{"formula": "TaNb7N8", "sg": "Fmm2", "xc": "MACE-MPA-0 (machine-learned potential)", "volume [Å³ per atom]": 10.9}